Computed values

adsorbate-free cubic-phase TaN(100) with structural distortion, B atom (bonded to 3 F, and to N of the surface) of intact adsorbed BF3, θ = 0.65 nm⁻²; r²SCAN ΔSCF on r²SCAN+rVV10 geometries (remark: not checked against measurements; the thin slab distorts; the surface is metastable, as it has a lower form; the slab is probably too thin, so it may be 0.4 eV off); XPS chemical shift of B 1s vs. B bonded to 3 F in BF₃(g) (adsorbate-free surface work function added) -5.30 eV; boron 1s chemical shift (initial-state part, relative to boron bonded to 3 F in BF₃ vapour, after adding the work function of the surface without adsorbates) -1.43 eV; final-state (FS) term of the B 1s CLS (ref. B bound to 3 F in BF₃ gas, adsorbate-free surface WF added) -3.87 eV
SiO₂/Al₀.₂₅Ga₀.₇₅N system (polar Al₀.₂₅Ga₀.₇₅N orientations), interstitial H (charge +1; 5.1 Å into the Al0.25Ga0.75N from the interface at the N face (000-1) of Al0.25Ga0.75N; nearest its centre are H at 0.0 Å, N at 1.0 Å and Ga at 2.0 Å) in a stack; PBEsol on HSE06 geometries (remark: atoms' shifts narrowly missed their lab check; one small model of the interface); initial-state contribution to the defect-induced N 1s binding-energy shift of an atom 1.0 Å from the defect's center 0.69 eV; initial-state contribution to the defect-induced Ga 2p binding-energy shift of an atom 2.0 Å from the defect's center 0.98 eV; initial-state contribution to the defect-induced Al 2p binding-energy shift of an atom 2.3 Å from the defect's center 0.28 eV; initial-state contribution to the defect-induced Ga 2p binding-energy shift of an atom 2.4 Å from the defect's center 0.33 eV; initial-state contribution to the defect-induced Ga 2p binding-energy shift of an atom 2.5 Å from the defect's center 0.34 eV; initial-state contribution to the defect-induced N 1s binding-energy shift of an atom 2.5 Å from the defect's center 0.53 eV
β-Si₃N₄(0001) surface with 6.0 NH₂ and 6.0 NH groups per nm², Sn atom (in a molecule with no bond to the surface; bonded to 4 N) of intact adsorbed Sn(NMe2)4, θ = 0.67 nm⁻²; HSE06 ΔSCF on r²SCAN+rVV10 geometries (remark: not checked against measurements); Sn 3d5/2 core-level shift vs. Sn bonded to 4 N in gas-phase tetrakis(dimethylamido)tin -0.39 eV
hexagonal lanthana [No. 164], substitutional Sb on the La site (SbLa), μ_tot(q = +1) = 1 μB, μ_tot(q = 0) = 0 μB; HISS (remark: one charge is never the lowest (negative U); the host also self-traps holes; such barriers missed their lab check, and real ones can be far lower); classical thermal barrier for hole capture from the 1D configuration-coordinate model, starting charge state 0 0.33 eV; Marcus barrier height for hole trapping at the defect with charge 0 0.21 eV
amorphous In-Ga-Zn oxide (In:Ga:Zn = 3:2:1), O atom (of a hydroxyl; neighbours Ga at 2.04 Å (which has 5 O), In at 2.22 Å (6 O), In at 2.41 Å (6 O); H at 0.972 Å; 0.97 Å from the defect) at interstitial H (charge +1; as a hydroxyl; nearest metals Ga at 2.5 Å, In at 2.6 Å, In at 2.8 Å, In at 3.1 Å and In at 3.3 Å); r²SCAN with half a core hole (remark: such values missed their lab check; a learned potential made the glass); E_onset(with defect) − E_onset(without defect) for the same atom's O K-edge absorption 2.41 eV; ΔE_centroid (O K-edge XAS, relative to the same atom without the defect) 1.26 eV
an extra W atom in fluorosilicate glass (SiOF) with 7% F, charge 0, mean over cells' lowest sites; DD-PBE0 on r²SCAN geometries (remark: not checked against measurements; the glass is a bond-switching model); solution energy with a gas-phase W atom as reference -0.89 eV
Co_Al substitutional defect at the coincidence-site interface of NiAl(110) and cubic (3C) SiC(111) with Si termination, solute at its lowest-energy site, one per 1.16 nm², with SiC strained 1.4% and -0.6% to fit a 10:14 surface-cell match at 10.9° rotation; r2SCAN (remark: an idealized interface, with no sites tried inside the SiC); Voronoi volume of the Co solute 13.1 Å3
clean rutile GeO₂(110), ordered monolayer of the phosphonic acid C18H39O3P (R-PO(OH)2 → RPO3H* + H*, R = octadecyl, H* on a surface anion), 3.74 molecules per square nanometre, with 2 in the computational cell; rev-vdW-DF2 (remark: this kind of calculation missed its lab check; sensitive to the slab's thickness; such tilts were far too large; protons moved, so the layer isn't quite the equation's product); mean polar angle of the tail axes w.r.t. the surface normal 50 degrees
cubic W (tungsten) [No. 229], random substitution of tungsten by palladium, concentration of 3.0 per 100 host sites; LDA on PBEsol geometries; DOS at EF 0.52 states/(eV atom)
In-Ga-Zn oxide (amorphous, 1:1:4 metal atomic ratio), Zn atom (with a share of the trapped electrons; neighbours O at 2.00, 2.01 and 2.03 Å; nearest metal Zn at 2.61 Å; 1.9 Å from the defect) at an O vacancy (charge 0; the missing O was bonded to 4 Zn; nearest metals Zn at 1.6 Å, Zn at 1.9 Å, Zn at 1.9 Å, Zn at 3.0 Å and In at 3.6 Å); r²SCAN ΔSCF (remark: not checked against measurements; a learned potential made the glass); Zn 2p core-level shift (CLS) from the mean Zn binding energy in the pristine film 0.00 eV
HF₂⁻-mediated Si–O bond scission in the SiO₂ model cluster SiF₃-OSi(OH)₃ in water, associative attack at 1 molar etchant, with 4 more water molecules included explicitly; r²SCAN-D4/SMD//B3LYP-D4 (remark: this method missed its lab check; in ωB97M-V/SMD it lies below a neighboring minimum, so is no barrier from that side); G(TS1) − G(separated reactants) for Si–F bond formation with H transfer at 25 °C -1.7 kJ/mol; relative Gibbs energy of the third transition state (hydrogen transfer, 25 °C, separated reactants = 0) -51.5 kJ/mol
6L WSe₂ with layer sequence AbA–BcB–CaC–BcB–CaC–BcB (bottom to top), stacking written from the bottom layer up, anion sites capitalized; optB86b-vdW (remark: not checked against measurements); VBM relative to the vacuum level above -5.015 eV; CB edge position vs. top vacuum level -3.954 eV
hexagonal VN (vanadium nitride) [No. 187], Zn in solid solution, element-rich limits at μi = μi(pure element) or where a vacancy formation energy reaches zero, other compounds neglected; r2SCAN (remark: not checked against measurements; a structure wasn't relaxed in its final electronic state); V-rich equilibrium activation enthalpy of interstitial diffusion, with its most stable site as the zero of energy 7.43 eV; N-rich equilibrium activation enthalpy of interstitial diffusion, with its most stable site as the zero of energy 10.14 eV
cubic Rh (rhodium metal) [No. 225], isolated 1.21 nm thick (110) slab, 9 atomic planes, ordered array of 9.8 F adatoms per nm² on the upper surface, at 300 K, current flow in the [001] direction; r2SCAN (remark: not checked against measurements; magnetic here, unlike the bulk, perhaps spuriously; functionals differ widely on its moments); Sharvin conductance per width GSh/W at a Fermi-level offset of -0.2 eV 16.7 G₀/nm; Sharvin conductance per width GSh/W at a Fermi-level offset of -0.1 eV 15.4 G₀/nm; Sharvin conductance per width GSh/W at a Fermi-level offset of +0.1 eV 18.2 G₀/nm; Sharvin conductance per width GSh/W at a Fermi-level offset of +0.2 eV 18.5 G₀/nm
aqueous-phase deprotonation [Sc(C₃H₃O₄)(H₂O)₅]²⁺ → [Sc(C₃H₂O₄)(H₂O)₄]⁺ + H⁺ + H₂O, ligand, in any protonation state: malonate; PBE0-D3(BJ)/SMD//B3LYP-D4 with 12 explicit outer waters (remark: the same calculation in ωB97M-V/SMD missed its lab check; the method's mean absolute error on like measurements is 2.2 log units); acid ionization constant (pK_a) at 25 °C -6.7
SiH₂Cl on the N(CH₃)₂-modified Mo₃Si(110) slab (silicon termination, initial N(CH₃)₂ surface density 3.7 per nm²), slab cell with a surface area of 1.35 nm²; RPBE//rev-vdW-DF2 (remark: the same calculation in rev-vdW-DF2 missed its lab check on clean surfaces; the layer rearranges into a higher form than its reference, and a lower one may exist; the search may have missed a lower arrangement of the layer); formation energy E_f with respect to gaseous SiH₄, HCl and H₂ -0.89 eV; coverage-induced change in adsorption energy from the clean surface (positive if weaker) 0.46 eV